Calculated properties

At the MS2 level, BaGaGeSb3 (P21/m) (remark: doubtful: it includes the strain energy of another functional's geometry) shows an energy of formation of -0.28 eV/atom. At the r²SCAN+rVV10 level, the trigonal Ni3AuInBi (11-20) surface (P3m1, No. 156) (thickness t = 6.6 Å) shows a density of states within about 0.2 eV of the Fermi level of 0.678 states/eV per atom. According to vdW-DF-C09, Ga substituting for Si (site 2 of 2) in Pd2Si (P31m) (1 in 9) (remark: doubtful: it includes the strain energy of another functional's geometry) has a substitution energy of 0.17 eV. According to r²SCAN, the cubic BaBi3 (1 1 1) surface (Pm-3m, No. 221) (thickness t = 11.7 Å) has a surface energy of 0.30 J/m2. According to Hartree-Fock, tin incorporated on the iron sublattice (site 2 of 2) in angelellite (Fe4As2O11) (P-1, No. 2) (sublattice concentration 1/8) (remark: not the ground state; doubtful: the run may have ended in a false, metastable or unconverged electronic or spin state) has a largest spin moment on one atom of 4.564 μB. At the GGA-PBEsol level, the monoclinic Sr2In3Bi2 (1 0 0) surface (C2/m, No. 12) (thickness t = 11.2 Å) shows a mean distance to the nearest neighbour of 3.200 Å, a distance between the film's outermost nuclei of 9.243 Å and a shortest distance between two atoms of 3.060 Å. At the HSE03 level, the orthorhombic FeCo3Ge (1 1 0) surface (Cmcm, No. 63) (thickness t = 7.6 Å) (remark: doubtful: it includes the strain energy of another functional's geometry) shows a surface energy of 2.00 J/m2. At the PET-OMat-S+D3(BJ) (machine-learned potential) level, a neutral selenium-on-gallium antisite defect (site 4 of 4) in triclinic Ga2TeSe (P-1, No. 2) (pure-element reservoirs, 32-atom supercell) shows a defect formation energy of 1.67 eV. According to WC, antimony incorporated on the germanium sublattice (site 1 of 11) in monoclinic SnGe11 (Pm, No. 6) (sublattice concentration 1/44) (remark: doubtful) has a density of states within about 0.4 eV of the Fermi level of 0.094 states/eV per atom. According to GGA-PBEsol, the tetragonal CaLa (1 1 0) surface (P4/nmm, No. 129) (thickness t = 10.5 Å) has a work function of 2.84 eV. At the HISS level, tetragonal MnCo4Ge6 (I-42m, No. 121) shows a net moment of 0.50 μB/atom. According to HSE, a (100)-oriented slab of Pt3Ni (about 8 Å thick, with tungsten in place of the outermost nickel) has a theoretical band gap of 0.00 eV.